First-principles data

- reaction 13/3 AlH3(N(CH3)3)(g) + TiI4(g) → Al3Ti(s) + 4/3 AlI3(g) + 13/3 N(CH3)3(g) + 13/2 H2(g): RPBE//rev-vdW-DF2 (remark: this method missed its lab check, putting depositions too far uphill) reaction energy without zero-point or thermal corrections -1.66 eV, Gibbs free energy change at 200 °C for gaseous reactants and products each at 1 bar -5.78 eV, Gibbs free energy change at 300 °C for gaseous reactants and products each at 1 bar -6.57 eV, Gibbs free energy change at 400 °C for gaseous reactants and products each at 1 bar -7.38 eV
- amorphous InGaZnO4 of low density (4.75 g/cm³), O atom (bonded to 1 Ga and 3 Zn; 3.48 Å from the defect) at interstitial H (charge +1; as a hydroxyl; nearest metals Ga at 2.6 Å, In at 2.8 Å, Ga at 2.9 Å, Zn at 3.0 Å and Zn at 3.4 Å): r²SCAN (remark: not checked against measurements; a learned potential made the glass; without the cell's charged background, about 0.2 eV higher per unit of positive charge; with the core hole its sign may differ) initial-state oxygen 1s core-electron binding energy minus its mean value in the film without defects 0.83 eV, initial-state O 1s core-level binding energy shift relative to the same atom in the defect-free structure 0.53 eV
- the aqueous cleavage of the Zr-N bond of ZrF3-NHZr(OH)3 (a cluster model of the oxidised surface of a nitride of Zr) by acid hydrolysis with H3O⁺, 3 further explicit waters, etchant at 1 mol/L, hydrolysis: ωB97M-V/C-PCM//B3LYP-D4 (remark: this method missed its lab check; includes the metal's uptake of water; the metal may hold too few waters; forms with a further bridge, which can be much lower, were left out) G_rel of the reactant complex (RC) at 25 °C, with the infinitely separated reactants set to zero -182.4 kJ mol⁻¹, free energy barrier to Zr–N bond breaking measured from the isolated reactants at 25 °C -126.7 kJ mol⁻¹, Gibbs free energy of the product complex relative to the separated reactants at 25 °C -262.0 kJ mol⁻¹
- Ni-terminated fluorite NiSi2(100) with a flat, clean surface, primitive 2D unit cell of the surface: r²SCAN surface interlayer relaxation Δd12/d0 (negative for contraction) -16.5 %
- gas-phase reaction Ga(NMe2)2 → Ga(NMe2) + NMe2: a collision-limit estimate on CCSD(T)//PBE0-D3(BJ) (remark: not checked against measurements) log₁₀ of the upper-bound high-pressure-limit rate coefficient in s⁻¹ at 200 °C 7.6, log₁₀ of the upper-bound high-pressure-limit rate coefficient in s⁻¹ at 300 °C 9.5, log₁₀ of the upper-bound high-pressure-limit rate coefficient in s⁻¹ at 400 °C 10.9
- Mg at the Σ5 (210)[001] symmetric tilt grain boundary in fcc Cu, GB solute coverage = 1.17 atoms nm⁻²: r²SCAN (remark: this method missed its lab check) E_seg at the most stable site (reference: most stable site in bulk Cu, negative = bound) -0.58 eV
- a-HfO2 with an OH site density of 6.7 sites/nm², reaction O-H* + Ru(EtCp)(dmpd) → O-Ru(EtCp)* + Hdmpd (Ru(EtCp)(dmpd) = (2,4-dimethylpentadienyl)(ethylcyclopentadienyl)ruthenium), cell footprint 1.19 nm²: ωB97M-V//r2SCAN+rVV10 (remark: r2SCAN+rVV10 missed its lab check on barriers; one patch of a glass that a learned potential made) barrier height measured from the adsorbed state 1.51 eV, apparent activation energy relative to the separated reactants -0.03 eV
- alpha-Al2O3 in R-3c, C on O's site next to La on Al's site, charge 0, C1 symmetry, atom: the defect's C, with 1 O, 3 Al and 1 La as neighbours: r²SCAN largest wavenumber from the one-atom partial Hessian (rest of the lattice frozen) 904 cm⁻¹, middle principal Einstein frequency of the atom with the rest of the lattice held fixed 769 cm⁻¹, lowest vibrational wavenumber from the single-atom partial Hessian (all other atoms frozen) 615 cm⁻¹